DFT results

HSE06+D3 predicts that HfZrSeO₅ [Pm, No. 6] (-1.5% uniaxial strain along [010]) has a lattice constant a of 4.057 Å, a unit-cell parameter b of 3.225 Å, a cell parameter along the c axis of 8.193 Å, a mass density of 6.668 g/cm^3, an avg. NN distance rNN of 1.907 Å and a shortest Hf nearest-neighbour distance of 2.126 Å.
r²SCAN gives cubic MgTi₂O₄ (-1.2% biaxial strain in the (111) plane) a lattice constant a of 8.430 Å, a mass density of 4.083 g/cm^3, an avg. NN distance rNN of 1.969 Å, a shortest Ti nearest-neighbour distance of 2.041 Å, a largest Ti–ligand distance in the first coordination shell of 2.045 Å and a strain perpendicular to the (111) plane of 1.225 %. As measured, unstrained MgTi2O4 (spinel, Fd-3m) has a = 8.474 Å (powder) and a density of 4.05 g/cm³ (pycnometry).